First-principles data

Ni₂Si (dinickel silicide) (Pnma), random distribution of Si on the Ni sublattice, 3.1 per 100 lattice sites, or 5% of the Ni sites by GGA-PBEsol → typical nearest-neighbour Si–Si separation 2.96 Å, typical distance d(Si–Ni) to the closest Ni atom 2.28 Å, typical nearest-neighbour Ni–Ni separation 2.51 Å